Rh3SrB2 (space group P6/mmm) by DFT-PBEsol -> magnetic moment per atom 0.00 μB per atom
Y2CaGe2Te2 (space group R-3m) by r2SCAN+rVV10 -> magnetic moment per atom 0.00 μB per atom
Zr3B4N (space group R-3m) by DFT-r2SCAN -> magnetic moment per atom 0.00 μB per atom
GaAcF6 (space group R-3m) by r2SCAN+rVV10 -> magnetic moment per atom 0.00 μB per atom